First-principles data

crystal	space group	system	theory	result
Si5C	P3m1	at 2 GPa	r2SCAN	lattice constant a 3.571 Å; lattice constant c 8.942 Å; density 2.563 g/cm³; mean distance to the nearest neighbour 2.119 Å; shortest distance from C to its first shell of neighbours 1.908 Å; longest distance from C to its first shell of neighbours 2.135 Å
ordered W2.5Mo0.5Al	P-4m2	-	r2SCAN	lattice constant a 4.978 Å; lattice constant c 4.946 Å; density 14.49 g/cm³; mean distance to the nearest neighbour 2.554 Å